According to r²SCAN+rVV10, rhombohedral La7PdBr12 in R-3, rhombohedral has a dNN(La–Pd) of 2.89 Å and a dNN(La–Br) of 3.03 Å.